DFT results

ScHf3Ge4 (Pm) | r2SCAN meta-GGA | mean Bader atomic volume of scandium: 11.3 Å^3 | mean Bader atomic volume of hafnium: 15.5 Å^3 | mean Bader atomic volume of germanium: 22.2 Å^3
ScGa(BO3)2 (R-3) | r2SCAN meta-GGA | mean Bader atomic volume of scandium: 8.4 Å^3 | mean Bader atomic volume of gallium: 6.9 Å^3 | mean Bader atomic volume of boron: 1.4 Å^3 | mean Bader atomic volume of oxygen: 12.4 Å^3